Computed values

According to the study of a defect (r²SCAN, against HSE06's band edges, with one trapped carrier's self-interaction removed), the H_i defect in zinc orthotitanate (Imma, No. 74) has a defect's formation energy in mid-gap, under the growth that favours it of 0.38 eV.
According to r2SCAN, MgWN2 (P-6m2, No. 187) has a formation energy of -1.05 eV per atom.
At the r2SCAN level, Al5CO4N (P3, No. 143) shows a magnetic moment of 0.00 μB per atom.
At the r2SCAN level, K4Na2LiAl3Ge2O12 (P1, No. 1) shows a density of 3.08 g/cm³ and a cohesive energy of 4.84 eV/atom.
At the r2SCAN level, Ti6Al2Ge4C3 (C2/c, No. 15) shows a volume of 14.6 Å³ per atom.
At the HSE06 with spin-orbit coupling level, sodium bismuth sulfide (R-3m, No. 166) shows an excess of the least direct gap over the band gap by HSE06 with spin-orbit coupling of 0.12 eV and a narrowing of HSE06's band gap by spin-orbit coupling of 0.62 eV.
According to r2SCAN, K2Zn2ZrOS4 (C2/m, No. 12) has a volume of 21.1 Å³ per atom.
At the HSE06 level, Si14B4C17 (R3m, No. 160) shows a formation energy of -0.15 eV per atom.
At the r²SCAN+rVV10 level, SiO2 (P-1) shows a shear modulus of 16 GPa and a Young's modulus of 35 GPa. Experimentally, SiO2 (amorphous, fused quartz) has a shear modulus of 31 GPa (293 K). Experimentally, SiO2 (amorphous, vitreous silica) has a Young's modulus of 72 GPa.
At the r2SCAN level, the neutral v_N defect in Y4GaN3 (P6_3/mmc, No. 194) shows a change of the net moment by a vacancy of 0.00 μB.
According to optB86b-vdW, SnGeSeS (Pmc2_1, No. 26) has a magnetic moment of 0.00 μB per atom.
At the LDA level, the (20-1) surface of Mg3Cu2 (C2/m, No. 12) shows a surface energy of 1.00 J/m².
At the TASK level, MgZnAlO2(BO3) (Pmc2_1, No. 26) shows a theoretical band gap of 5.90 eV.
According to r2SCAN, Ag2S (Cmcm) has a density of 6.73 g/cm³, an energy above competing phases of -46 meV/atom and a cohesive energy of 3.02 eV/atom. In experiments on Ag2S (P21/c), the cohesive energy is 3.03 eV per atom (heats of formation). In experiments on Ag2S (acanthite, P21/c), the density is 7.2 g/cm³ (printed as specific gravity).
At the r²SCAN+rVV10 level, LaBiIn2S6 (Pmn2_1, No. 31) shows a bulk modulus of 33 GPa.
At the r²SCANh level, TlCu6Cd6Al5S18 (Cm) shows a theoretical band gap with spin-orbit coupling of 1.25 eV, a density of 4.35 g/cm³ and an energy above competing phases of 31 meV/atom.
According to r2SCAN, the (110) surface of Lu2MoO6 (C2/c, No. 15) has an ionization energy of 7.90 eV.
At the r2SCAN level, Mn3MoN4 (P-43m, No. 215) shows a volume of 12.2 Å³ per atom.
According to r2SCAN, the (-122) surface of Lu12Zr10GeSiO42 (P1, No. 1) has a surface energy of 1.03 J/m².
According to r2SCAN, cubic Laves phase LaRh2 has a magnetic moment of 0.00 μB per atom.
At the r2SCAN level, Ti3TaO3N (P-62m, No. 189) shows a volume of 10.5 Å³ per atom.
According to r2SCAN, BaZr2Ru3PtAl2 (P4/nmm, No. 129) has a theoretical band gap of 0.00 eV.
At the r2SCAN level, the (11-23) surface of Ni3RhTe8 (R-3, No. 148) shows a surface energy of 0.39 J/m².
According to r2SCAN, the (01-15) surface of Hf7Al2C5 (R-3m) has a surface energy of 2.26 J/m².